First-principles data

We ran DFT-LDA on Zr2TiSSe5 (Cm) and found that its volume is 22.1 Å³ per atom.
We ran GGA-PBEsol on trigonal GaB₂P₃ (P3m1) (+1.6% biaxial strain in the (0001) plane) and found that its volume is 14.5 Å³ per atom.